Computed values

Q: What does PBEsol ΔSCF on r2SCAN geometries give for the Te-Se pair (Te(Si)–Se(Si)) in c-Si (charge +2, atom: Si with 3 Si at 2.34 to 2.35 Å and 1 Se at 2.40 Å, 2.4 Å from the defect) (remark: such values missed their lab check; one k-point can split like atoms by about 0.3 eV; the frozen core may make Si's shifts 10 to 20% too large; less sure, as charge may have moved towards the hole)?
A: The core-level Si 2p binding-energy shift (relative to the perfect crystal) is 1.13 eV.

Q: What does r2SCAN+rVV10 give for a surface C atom (bonded to 3 H, and to C of the adsorbate; 1.0 Å below the adsorbate-free surface's top heavy atom) beside reacted CH2 (turned into C2H5 (with CH3 from the slab, on Si)) on low-cristobalite SiO₂ (101) facet carrying trimethylsilyloxy groups at 2.4/nm² and OH at 2.4/nm² (coverage 0.61 per nm²) (remark: one of several forms of this termination; other products may be lower)?
A: The bond length C-H is 1.09 Å and the bond length C-C (to the adsorbate) is 1.53 Å.

Q: What does LAK with a full core hole on r2SCAN geometries give for an O atom (neighbours Ga at 1.85 Å (which has 5 O), In at 2.04 Å (6 O), In at 2.24 Å (6 O)) in amorphous In-Ga oxide (In:Ga = 1:5) (defect-free, quenched sample 2, 1 eV broadening, energy scale calibrated to ZnO's measured peak) (remark: such values missed their lab check; a learned potential made the glass)?
A: The onset of the O K-edge absorption (where the cross-section reaches 0.25 Mb) is 531.74 eV, the centroid of the O K-edge absorption (over 528 to 548 eV) is 538.44 eV, the peak energy of the O K-edge absorption (1st of 4 peaks) is 534.1 eV, the peak energy of the O K-edge absorption (2nd of 4 peaks) is 538.1 eV, the peak energy of the O K-edge absorption (3rd of 4 peaks) is 539.5 eV and the peak energy of the O K-edge absorption (4th of 4 peaks) is 544.9 eV.

Q: What does r2SCAN give for an O atom (bonded to 2 In and 1 Ga; 3.75 Å from the defect) at interstitial H (charge +1; as a hydroxyl; nearest metals In at 2.4 Å, In at 2.4 Å, In at 2.7 Å, Ga at 2.7 Å and Ga at 2.9 Å) in amorphous In-Ga oxide (In:Ga = 2:1) (remark: such values missed their lab check; a learned potential made the glass)?
A: The quadrupole coupling C_Q of ¹⁷O is 3.82 MHz and the field-gradient asymmetry η is 0.61.

Q: What does PBEsol ΔSCF on r2SCAN+rVV10 geometries give for a C atom (bonded to 3 H and N; one of 2 alike) of intact adsorbed HNMe2 on surface-fluorinated (1̄11)-oriented monoclinic HfO₂ (fluorine areal density 18.3 nm⁻²) (coverage 0.76 per nm²) (remark: its lab check passed, but had no case like this; the surface is metastable, as it has a lower form; a bond of the surface opens)?
A: The core-level C 1s binding energy (from the vacuum level of the adsorbate-free surface, calibrated to one measured line) is 291.55 eV.

Task: estimate the r2SCAN result for an O atom (bonded to 3 In and 1 Zn; 2.23 Å from the defect) at interstitial H (charge -1; as a hydroxyl; nearest metals Zn at 2.5 Å, Zn at 2.5 Å, In at 2.7 Å, In at 2.9 Å and Zn at 3.0 Å) in amorphous In-Zn oxide (In:Zn = 1:2) (remark: such values missed their lab check; a learned potential made the glass; it may ionize in a larger cell; metals trap two of the electrons, and in HSE06 such forms are almost never as stable as charge +1; includes a lasting rearrangement of the glass).
Answer: quadrupole coupling C_Q of ¹⁷O 1.90 MHz and field-gradient asymmetry η 0.41

Task: estimate the DD-r2SCAN + one-dimensional multiphonon theory with HSE06 coupling result for an Ir dopant on a Ti site (Ir(Ti)) in rutile (TiO₂) (net spin 2 μB at charge +3 and 3 μB at charge +2) (remark: the spin is unsure; depends on the cell's size; the host also self-traps holes; other routes probably dominate; such values missed their lab check badly, and real capture can be far faster).
Answer: direct multiphonon capture cross-section at 300 K (hole capture at charge +2) 1.5e-20 cm²

Q: What does r2SCAN-D4/SMD//B3LYP-D4 give for the rupture of the Ge–N bond of GeF₃-NHGe(OH)₃ (a molecular model of the oxidised surface of germanium nitride) by the HF₂⁻ anion in water (3 further explicit waters, etchant at 1 mol/L, associative path) (remark: this method missed its lab check; in ωB97M-V/SMD it lies below a neighboring minimum, so is no barrier from that side)?
A: The Gibbs energy of the second transition state relative to the separated reactants (3 H transfers, 25 °C) is -45.5 kJ/mol.